Computed values

Compound  Space group  Case  Functional  Remark  Surface energy γ [J m-2]  observed
TiTaSi2  P-6m2  (11-20) surface, 8.7 Å film  GGA-PBE  doubtful: it includes the strain energy of another functional's geometry  2.0  -
(0001)-oriented dhcp aluminium surface  P6_3/mmc  11.7 Å thin film  WC  doubtful: it includes the strain energy of another functional's geometry  0.9  Al (fcc, Fm-3m): mean surface energy = 1.169 J/m² (polycrystal, ultrasonic measurement)
(11-20)-oriented PbSnSeTe surface  R3m  8.9 Å thin film  MACE-MPA-0 (machine-learned potential)  -  0.2  -
(010)-oriented B33 ZrNi surface  Cmcm  19.7 Å thin film  EAM (force field)  -  2.0  -
hafnon (hafnium orthosilicate)  -  (110) surface plane, 7.0 Å thin film  GGA-PBE  doubtful: it includes the strain energy of another functional's geometry  1.2  -
(100)-oriented ordered Ge0.5Si0.5O2 surface  P-42_1m  8.7 Å thin film  rigid-ion Morse (force field)  -  1.9  -
(110)-oriented tantalum metal surface  Im-3m  7.0 Å thin film  GGA-PBEsol  -  2.6  Ta (bcc, Im-3m): mean surface energy = 2.8 J/m²
LaSO  Cmce  (110) surface, 10.7 Å film  r2SCAN meta-GGA  -  1.0  -
(100)-oriented CoPd surface  Pmmn  7.9 Å thin film  PET-OMat-S (machine-learned potential)  -  1.8  -
(10-10)-oriented TaMoN2 surface  P-3m1  9.9 Å thin film  GGA-PBEsol  -  2.3  -
NbIrGe  Pnma  (010) surface, 7.8 Å film  revPBE  doubtful: it includes the strain energy of another functional's geometry  2.1  -
(11-20)-oriented PtNiAl3 surface  P3m1  8.2 Å thin film  GGA-PBEsol  -  1.7  -
NiCu2  Fm-3m  (110) surface, 11.3 Å film  GGA-PBEsol  doubtful: it includes the strain energy of another functional's geometry  1.5  -
NbWSi4  Cmmm  (100) surface, 9.1 Å film  vdW-DF-cx  doubtful: it includes the strain energy of another functional's geometry  2.6  -
(010)-oriented ordered Mg0.5Zn0.5O surface  Pmc2_1  11.2 Å thin film  MACE-MPA-0 (machine-learned potential)  -  1.2  -
(001)-oriented WMo2Ge4Si2 surface  C2/m  18.7 Å thin film  SevenNet-l3i5 (machine-learned potential)  -  1.2  -
(001)-oriented PdF2-type magnesium difluoride surface  -  5.0 Å thin film  GGA-PBEsol  doubtful: it includes the strain energy of another functional's geometry  0.8  -
(100)-oriented rutile stannic oxide surface  -  7.2 Å thin film  GGA-PBEsol  -  1.3  -
(110)-oriented AuCuCd2Pb2 surface  F222  9.5 Å thin film  GGA-PBE  -  0.4  -
(010)-oriented ordered W0.2Mo0.8 surface  Fmmm  4.4 Å thin film  GGA-PBE  doubtful: it includes the strain energy of another functional's geometry  2.9  -
(100)-oriented CoNiB2 surface  Pmn2_1  5.9 Å thin film  GGA-PBEsol  -  3.2  -
(001)-oriented cadmium(II) chloride surface  Pnnm  3.9 Å thin film  rSCAN  doubtful: it includes the strain energy of another functional's geometry  0.2  -
(010)-oriented cryolite-type Na3ScCl6 surface  -  7.2 Å thin film  r2SCAN meta-GGA  doubtful: it includes the strain energy of another functional's geometry  0.3  -
(11-20)-oriented TiSi3C4 surface  P3m1  4.7 Å thin film  GGA-PBE  -  2.3  -